Calculated properties

a-TiO2 slab with 4.1 surface OH per nm², dimethylbis(methylcyclopentadienyl)hafnium adsorbed, 1.46 nm² cell by transition-state theory on ωB97M-V//r2SCAN+rVV10 (remark: not checked against measurements; one patch of a glass that a learned potential made) => Arrhenius activation energy of molecular desorption at 250 °C 1.19 eV, log10 of the first-order rate constant for molecular desorption in s⁻¹ at 150 °C 4.0, log10 of the first-order rate constant for molecular desorption in s⁻¹ at 250 °C 6.8, log10 of the first-order rate constant for molecular desorption in s⁻¹ at 350 °C 8.6, log10 of the first-order rate constant for molecular desorption in s⁻¹ at 450 °C 9.9
a-HfO2 slab with 6.7 surface OH per nm², tricarbonyl(trimethylenemethane)ruthenium adsorbed on a full inhibitor layer of trimethoxy(propyl)silane (bound by Si(nPr)(OMe)3 + H* → SiC5H13O2* + CH4O; 2.5 per nm²), less one molecule per cell,, 1.19 nm² cell by transition-state theory on optB88-vdW//r2SCAN+rVV10 (remark: not checked against measurements; one patch of a glass that a learned potential made; with estimated vibrations) => Arrhenius activation energy of molecular desorption at 250 °C 0.79 eV, log10 of the first-order rate constant for molecular desorption in s⁻¹ at 150 °C 8.1, log10 of the first-order rate constant for molecular desorption in s⁻¹ at 250 °C 9.9, log10 of the first-order rate constant for molecular desorption in s⁻¹ at 350 °C 11.1
amorphous SiO2 with 4.1 OH per nm², tetrakis(dimethylamido)hafnium adsorbed on a full inhibitor layer of 1,3-diisopropylimidazol-2-ylidene (bound by IiPr + H* → C9H17N2*; 0.7 per nm²), 1.45 nm² cell by transition-state theory on optB88-vdW//r2SCAN+rVV10 (remark: not checked against measurements; one patch of a glass that a learned potential made; the slab has a lower form; with estimated vibrations) => Arrhenius activation energy of molecular desorption at 250 °C 1.50 eV, log10 of the first-order rate constant for molecular desorption in s⁻¹ at 150 °C 4.5, log10 of the first-order rate constant for molecular desorption in s⁻¹ at 250 °C 7.9, log10 of the first-order rate constant for molecular desorption in s⁻¹ at 350 °C 10.2
clean Mo(110), tricarbonyl(trimethylenemethane)ruthenium adsorbed on a full inhibitor layer of bis(dimethylamino)dimethylsilane (bound by SiMe2(NMe2)2 → SiC6H17N2* + ½ H2; 2.0 per nm²), less one molecule per cell,, 1.54 nm² cell by transition-state theory on r2SCAN+rVV10 (remark: not checked against measurements; the adsorbed molecule has taken so much charge that it has all but reacted; the inhibitors move aside, over an unknown barrier; with estimated vibrations) => Arrhenius activation energy of molecular desorption at 250 °C 5.55 eV, log10 of the frequency factor for molecular desorption in s⁻¹ at 250 °C 19.8, log10 of the first-order rate constant for molecular desorption in s⁻¹ at 150 °C -46.4, log10 of the first-order rate constant for molecular desorption in s⁻¹ at 250 °C -33.7, log10 of the first-order rate constant for molecular desorption in s⁻¹ at 350 °C -25.1
native copper oxide modeled as Cu2O(100) with 5.6 bridging OH nm⁻², tetrakis(dimethylamido)hafnium adsorbed on a full inhibitor layer of aniline (bound by aniline + OH* → C6H6N* + H2O; 4.2 per nm²), less one molecule per cell,, 1.43 nm² cell by transition-state theory on rev-vdW-DF2//r2SCAN+rVV10 (remark: not checked against measurements; with estimated vibrations) => Arrhenius activation energy of molecular desorption at 250 °C 0.66 eV, log10 of the first-order rate constant for molecular desorption in s⁻¹ at 150 °C 11.2, log10 of the first-order rate constant for molecular desorption in s⁻¹ at 250 °C 12.7
clean Ru(0001), tetrakis(dimethylamido)hafnium adsorbed on a full inhibitor layer of (dimethylamino)trimethylsilane (bound by SiMe3(NMe2) → SiC5H14N* + ½ H2; 1.9 per nm²), less one molecule per cell,, 1.57 nm² cell by transition-state theory on r2SCAN+rVV10 (remark: not checked against measurements; with estimated vibrations) => Arrhenius activation energy of molecular desorption at 250 °C 2.31 eV, log10 of the frequency factor for molecular desorption in s⁻¹ at 250 °C 23.6, log10 of the first-order rate constant for molecular desorption in s⁻¹ at 150 °C -3.9, log10 of the first-order rate constant for molecular desorption in s⁻¹ at 250 °C 1.4, log10 of the first-order rate constant for molecular desorption in s⁻¹ at 350 °C 4.9
a-Al2O3 slab with 7.2 surface OH per nm², MoO2Cl2 adsorbed on a full inhibitor layer of tris(dimethylamino)(methyl)silane (bound by SiMe(NMe2)3 + H* → SiC5H15N2* + C2H7N; 1.8 per nm²), less one molecule per cell,, 1.11 nm² cell by transition-state theory on r2SCAN+rVV10 (remark: not checked against measurements; one patch of a glass that a learned potential made; the slab has a lower form; with estimated vibrations) => Arrhenius activation energy of molecular desorption at 400 °C 1.49 eV, log10 of the frequency factor for molecular desorption in s⁻¹ at 400 °C 17.9, log10 of the first-order rate constant for molecular desorption in s⁻¹ at 250 °C 3.5, log10 of the first-order rate constant for molecular desorption in s⁻¹ at 400 °C 6.7, log10 of the first-order rate constant for molecular desorption in s⁻¹ at 550 °C 8.7
pristine TiN(100), H2O adsorbed on a full inhibitor layer of butanethiol (bound by BuSH → C4H9S* + ½ H2; 5.6 per nm²), 1.78 nm² cell by transition-state theory on optB88-vdW//r2SCAN+rVV10 (remark: r2SCAN+rVV10 missed its lab check on layers' densities and losses; includes a rearrangement of the surface) => Arrhenius activation energy of molecular desorption at 250 °C 0.57 eV, log10 of the first-order rate constant for molecular desorption in s⁻¹ at 150 °C 10.3, log10 of the first-order rate constant for molecular desorption in s⁻¹ at 250 °C 11.6, log10 of the first-order rate constant for molecular desorption in s⁻¹ at 350 °C 12.5, log10 of the first-order rate constant for molecular desorption in s⁻¹ at 450 °C 13.1
clean Cu(111), (ethylcyclopentadienyl)(pyrrolyl)ruthenium adsorbed, 0.88 nm² cell by transition-state theory on r2SCAN+rVV10 (remark: a lower, reacted state exists; crowded by its periodic images) => Arrhenius activation energy of molecular desorption at 250 °C 1.51 eV, log10 of the frequency factor for molecular desorption in s⁻¹ at 250 °C 18.0, log10 of the first-order rate constant for molecular desorption in s⁻¹ at 150 °C 0.0, log10 of the first-order rate constant for molecular desorption in s⁻¹ at 250 °C 3.5, log10 of the first-order rate constant for molecular desorption in s⁻¹ at 350 °C 5.8, log10 of the first-order rate constant for molecular desorption in s⁻¹ at 450 °C 7.4
clean Co(0001), MoO2Cl2 adsorbed on a full inhibitor layer of ethanol (bound by EtOH → C2H5O* + ½ H2; 5.4 per nm²), 1.47 nm² cell by transition-state theory on rev-vdW-DF2//r2SCAN+rVV10 (remark: not checked against measurements; it binds more strongly between the inhibitors; rates may be too high at low temperature; the adsorbed precursor is ionized, so this holds only at about one per cell; with estimated vibrations) => Arrhenius activation energy of molecular desorption at 400 °C 0.54 eV, log10 of the first-order rate constant for molecular desorption in s⁻¹ at 250 °C 11.2, log10 of the first-order rate constant for molecular desorption in s⁻¹ at 400 °C 12.4, log10 of the first-order rate constant for molecular desorption in s⁻¹ at 550 °C 13.1
wurtzite CoO(0001) with 5.7 bridging OH per nm² (a model of cobalt's native oxide), HfCl4 adsorbed on a full inhibitor layer of acetylacetone (enol) (bound by Hacac + OH* → C5H7O2* + H2O; 2.8 per nm²), 1.40 nm² cell by transition-state theory on HSE06-D3(BJ)//r2SCAN+rVV10 (remark: not checked against measurements; with estimated vibrations) => Arrhenius activation energy of molecular desorption at 250 °C 2.33 eV, log10 of the first-order rate constant for molecular desorption in s⁻¹ at 150 °C -9.8, log10 of the first-order rate constant for molecular desorption in s⁻¹ at 250 °C -4.5, log10 of the first-order rate constant for molecular desorption in s⁻¹ at 350 °C -0.9
amorphous Si3N4 surface with 4.3 NH2 nm⁻² and 4.3 NH nm⁻², TiCl4 adsorbed on a full inhibitor layer of acetic acid (bound by AcOH + NH2* → C2H3O2* + NH3; 4.3 per nm²), less one molecule per cell,, 1.16 nm² cell by transition-state theory on rev-vdW-DF2//r2SCAN+rVV10 (remark: not checked against measurements; one patch of a glass that a learned potential made; the slab has a lower form; with estimated vibrations) => Arrhenius activation energy of molecular desorption at 250 °C 1.17 eV, log10 of the first-order rate constant for molecular desorption in s⁻¹ at 150 °C 3.4, log10 of the first-order rate constant for molecular desorption in s⁻¹ at 250 °C 6.1, log10 of the first-order rate constant for molecular desorption in s⁻¹ at 350 °C 7.9
bare W(110), tris(dimethylamino)silane adsorbed on a full inhibitor layer of aniline (bound by aniline → C6H6N* + ½ H2; 2.0 per nm²), less one molecule per cell,, 1.48 nm² cell by transition-state theory on r2SCAN+rVV10 (remark: not checked against measurements; with estimated vibrations) => Arrhenius activation energy of molecular desorption at 250 °C 1.73 eV, log10 of the frequency factor for molecular desorption in s⁻¹ at 250 °C 21.1, log10 of the first-order rate constant for molecular desorption in s⁻¹ at 150 °C 0.5, log10 of the first-order rate constant for molecular desorption in s⁻¹ at 250 °C 4.5, log10 of the first-order rate constant for molecular desorption in s⁻¹ at 350 °C 7.1
bare Si0.5Ge0.5(100) in the p(2×2) buckled-dimer reconstruction, SiH4 adsorbed, 1.22 nm² cell by transition-state theory on r2SCAN+rVV10 (remark: not checked against measurements; one random arrangement of the alloy) => Arrhenius activation energy of molecular desorption at 250 °C 0.35 eV, log10 of the frequency factor for molecular desorption in s⁻¹ at 250 °C 14.8, log10 of the first-order rate constant for molecular desorption in s⁻¹ at 150 °C 10.6, log10 of the first-order rate constant for molecular desorption in s⁻¹ at 250 °C 11.4, log10 of the first-order rate constant for molecular desorption in s⁻¹ at 350 °C 11.9, log10 of the first-order rate constant for molecular desorption in s⁻¹ at 450 °C 12.3
model Ru native oxide: disordered RuO2 overlayer on Ru(0001), 3.8 OH per nm², bis(ethylcyclopentadienyl)ruthenium adsorbed on a full inhibitor layer of (dimethylamino)trimethylsilane (bound by SiMe3(NMe2) + H* → SiC3H9* + C2H7N; 2.5 per nm²), less one molecule per cell,, 1.57 nm² cell by transition-state theory on optB88-vdW//r2SCAN+rVV10 (remark: not checked against measurements; its electronic state is in doubt; one patch of a glass that a learned potential made; with estimated vibrations) => Arrhenius activation energy of molecular desorption at 250 °C 0.98 eV, log10 of the first-order rate constant for molecular desorption in s⁻¹ at 150 °C 6.6, log10 of the first-order rate constant for molecular desorption in s⁻¹ at 250 °C 8.8, log10 of the first-order rate constant for molecular desorption in s⁻¹ at 350 °C 10.3
amorphous WO3 with 4.1 OH per nm² (a model of tungsten's native oxide), Mo(C6H6)2 adsorbed, 1.46 nm² cell by transition-state theory on rev-vdW-DF2//r2SCAN+rVV10 (remark: not checked against measurements; a structure isn't fully relaxed; an electron probably moves on adsorption; may be too low, as electrons probably enter the slab's coarsely sampled conduction band; one patch of a glass that a learned potential made; the adsorbed molecule is an ion) => Arrhenius activation energy of molecular desorption at 250 °C 1.11 eV, log10 of the first-order rate constant for molecular desorption in s⁻¹ at 150 °C 3.3, log10 of the first-order rate constant for molecular desorption in s⁻¹ at 250 °C 5.8, log10 of the first-order rate constant for molecular desorption in s⁻¹ at 350 °C 7.5, log10 of the first-order rate constant for molecular desorption in s⁻¹ at 450 °C 8.7
hydroxylated m-ZrO2(-111) with 4.5 bridging OH/nm², tetrakis(dimethylamido)hafnium adsorbed on a full inhibitor layer of butanal (bound by butanal + H* → C4H9O*; 3.0 per nm²), 1.33 nm² cell by transition-state theory on r2SCAN+rVV10 (remark: not checked against measurements; with estimated vibrations) => Arrhenius activation energy of molecular desorption at 250 °C 0.68 eV, log10 of the frequency factor for molecular desorption in s⁻¹ at 250 °C 19.1, log10 of the first-order rate constant for molecular desorption in s⁻¹ at 150 °C 10.9, log10 of the first-order rate constant for molecular desorption in s⁻¹ at 250 °C 12.5
OH/4H-SiC(0001) (one OH on every first-layer Si), RuO4 adsorbed, 0.98 nm² cell by transition-state theory on r2SCAN+rVV10 (remark: not checked against measurements; an electron probably moves on adsorption; on the hexagonally stacked one of this polytype's two terraces) => Arrhenius activation energy of molecular desorption at 250 °C 0.28 eV, log10 of the frequency factor for molecular desorption in s⁻¹ at 250 °C 15.2, log10 of the first-order rate constant for molecular desorption in s⁻¹ at 150 °C 11.8, log10 of the first-order rate constant for molecular desorption in s⁻¹ at 250 °C 12.4, log10 of the first-order rate constant for molecular desorption in s⁻¹ at 350 °C 12.9, log10 of the first-order rate constant for molecular desorption in s⁻¹ at 450 °C 13.1